DFT results

formula & space group & theory & remark & formation energy [eV per atom] \\
\hline
AgNiP & F-43m & OFR2 & - & 0.07 \\
Se$_7$TeW$_4$ & Cm, #8 & optB88-vdW & doubtful: it includes the strain energy of another functional's geometry & -0.44 \\
AsIn$_5$P$_4$ & Imm2, #44 & r2SCAN & - & -0.38 \\
AsCdK & P4/nmm, #129 & PET-MAD-S 1.6 (machine-learned potential) & - & -0.57 \\
Lu2S & P4/nmm & HSE06 & doubtful: it includes the strain energy of another functional's geometry & -1.36 \\
Al$_2$Fe$_3$In & P4/mmm, #123 & LDA & doubtful: it relaxed to a cell whose proportions differ from the given one's by over 8% & -0.19 \\
Ba2ScSnO6 & Fm-3m & PBEsol & - & -2.60 \\
LuO$_8$TaTi$_2$ & I-4m2, #119 & r²SCAN+D3(BJ)-ATM & doubtful: it includes the strain energy of another functional's geometry & -3.30 \\
H$_2$HfSe & R3m, #160 & LDA & - & -0.94 \\
F$_6$MoSr & P312, #149 & rSCAN & doubtful: it includes the strain energy of another functional's geometry & -3.29 \\
CLi$_2$S$_3$ & P2$_1$/m, #11 & HSE06+D3(BJ) & - & -0.62 \\
HfSn2GeO8 & Cmm2 & r²SCAN+D3(BJ) & - & -2.33 \\
NbP$_2$Ti & P-3m1, #164 & MACE-MPA-0 (machine-learned potential) & - & -1.07 \\
CaGeSiZn$_2$ & I-4m2, #119 & SevenNet-0 (machine-learned potential) & - & -0.25 \\
HgMgSe$_2$ & P3m1, #156 & PET-OMAD-S (machine-learned potential) & - & -0.70 \\
BrCl$_5$LuNa$_3$ & P1, #1 & r2SCAN & - & -2.24 \\
TaNb3C3 & R3m & r²SCAN+SOC & - & -0.67 \\
C$_2$VW & P31m, #157 & PBEsol & - & 0.04 \\
O$_5$Pd$_3$Sr$_2$ & Cmmm, #65 & r2SCAN & - & -1.50 \\
C$_3$Ti$_2$V & P4/mmm, #123 & r²SCAN+SOC & - & -0.88 \\
AlCuGa$_2$Ir$_2$Ti$_3$ & Amm2, #38 & LDA & doubtful: it includes the strain energy of another functional's geometry & -0.70 \\
CdMgTe$_4$Zn$_2$ & Amm2, #38 & LDA & - & -0.39 \\
BaTlSe6I & P-6m2 & PBEsol & - & -0.48 \\
La2CaTiO6 & R-3 & r2SCAN & - & -3.61 \\
Au2Hg2Sc2TeS5 & P1 & r2SCAN & - & -0.83 \\
Cd$_5$Se$_2$Te$_3$ & R3m, #160 & AM05 & - & -0.42 \\
Ag$_2$Cl$_6$GePb & R3, #146 & PBEsol & - & -0.77 \\
CaMgAuAl & Cmc21 & PBEsol & - & -0.55 \\
PdAu2In & P4/mmm & PET-OMAD-S (machine-learned potential) & - & -0.29 \\
KTlO2 & P-3m1 & MS2 & - & -1.09 \\
Y3ScIr4 & P4/mmm & LDA & doubtful: it includes the strain energy of another functional's geometry & -0.81 \\
As$_2$CsMg$_2$Na & P4mm, #99 & PBEsol & - & -0.62 \\